## KNaLiAu3P2 (R3m)
r2SCAN results
50th-percentile optical transition energy: 1.978 eV

## cubic Cs1 N2 Sb1 (Fd-3m)
r2SCAN results
50th-percentile optical transition energy: 5.913 eV

## chalcopyrite AgGaSe2, +3.38% shear strain between [001] and [110]
r2SCAN results
50th-percentile optical transition energy: 4.828 eV
strain-induced change in total energy: 1.895 meV atom⁻¹
tangential stress: 0.738 GPa

## VPO5 (P4/nmm)
TASK results
50th-percentile optical transition energy: 6.923 eV